First-principles data

compound & space group & case & functional & remark & result \\
\hline
orthorhombic IrB(010) slab & No. 62 & thickness t = 3.8 Å & r²SCAN & - & work function 5.13 eV \\
mitrofanovite Pt3Te4 & R-3m & Ag substituting for Pt (next to 3 Pt and 3 Te), 1 in 12 & TM & - & density of states within about 0.4 eV of the Fermi level 0.339 states/eV per atom \\
orthorhombic FeAl$_{3}$Si$_{2}$ & No. 60 & gallium-for-silicon substitution, 1 in every 8 substituted & optB86b-vdW & doubtful: it includes the strain energy of another functional's geometry & substitution energy 0.21 eV \\
ZrV2B2 & I4/mmm & Nb substituting for V, 1 in 10 & PET-MAD-S 1.6 (machine-learned potential) & - & substitution energy 0.60 eV \\
tetragonal Ca$_{3}$Ir$_{4}$Si$_{4}$ & No. 121 & cobalt-for-iridium substitution, 1 in every 12 substituted & r²SCAN & - & lattice constant a 7.395 Å; lattice constant c 7.392 Å; mean distance from the doped site to its 4 nearest neighbours 2.304 Å; change in volume per atom -1.122 % \\
monoclinic La$_{4}$GePTe$_{2}$ & No. 10 & selenium-for-phosphorus substitution, 1 in every 4 substituted & r²SCAN & - & density of states within about 0.4 eV of the Fermi level 0.354 states/eV per atom \\
orthorhombic USi(010) slab & No. 62 & thickness t = 7.0 Å & BEEF-vdW & doubtful: it includes the strain energy of another functional's geometry & surface energy 1.29 J/m2 \\
ZrNb2C3 & Immm & - & PBEsol+DMFT & - & largest lasting moment of a d shell in the paramagnet 0.062 μB; largest instantaneous moment of a d shell 1.650 μB; mass enhancement of the quasiparticles 1.043 \\